Simulation summary

the reaction Rh(acac)3(g) + 15/16 Si2H6(g) → Rh(s) + 15/8 SiH3OC(CH3)(CHC(CH3)(O))(g) + 9/8 CHCOH(g) + 1.406 C2H4(g) + 9/16 CO2(g), acac: acetylacetonate by r2SCAN+rVV10//rev-vdW-DF2 (remark: this method missed its lab check, putting depositions too far uphill) -> reaction energy without zero-point or thermal corrections 3.90 eV, Gibbs free energy change at 200 °C for gaseous reactants and products each at 1 bar 1.12 eV, Gibbs free energy change at 300 °C for gaseous reactants and products each at 1 bar 0.59 eV, Gibbs free energy change at 400 °C for gaseous reactants and products each at 1 bar 0.06 eV